Simulation summary

formula	system	theory	remark	energy of reaction for ligand uptake [eV]
fluorinated monoclinic ZrO2(-111), with 18.0 F per nm²	reaction Zr(C2H5)3* + F* + C2H6(g) → Zr(C2H5)4* + HF(g) at a top Zr atom (originally bonded to 6 F; already out on the surface, 6.4 Å from its lattice site), in a rebuilt form of the surface, 1.33 nm² cell	RPBE//r2SCAN+rVV10	not checked against measurements; includes a rearrangement of the surface; the surface has many rebuilt forms, and lower ones may exist; the surface is metastable, as it has a lower form	3.25
LaCl3(10-10)	reaction La* + Cl* + HBr(g) → LaBr* + HCl(g) at a top La atom (originally bonded to 8 Cl), 1.96 nm² cell	ωB97M-V//r2SCAN+rVV10	not checked against measurements	-0.09
α-phase PdCl2(110)	reaction Pd(C2H5)* + Cl* + C2H6(g) → Pd(C2H5)2* + HCl(g) at a top Pd atom (originally bonded to 4 Cl), 1.55 nm² supercell	r2SCAN+rVV10	not checked against measurements; a state may be metastable	1.33